With HSE06, we obtain for a Mo interstitial defect in baddeleyite-type HfO2 (charge +3, spin 1/2, about C1 symmetry, nucleus: Hf with 7 O at 2.04 to 2.25 Å, 3.87 Å from the atom with the most spin) (remark: hardly checked against measurements for such a metal; the isotropic part lacks core polarization) a principal ¹⁷⁷Hf hyperfine value (smallest in size) of 8.15 MHz, a principal ¹⁷⁷Hf hyperfine value (middle in size) of 8.24 MHz and a principal ¹⁷⁷Hf hyperfine value (largest in size) of 10.2 MHz.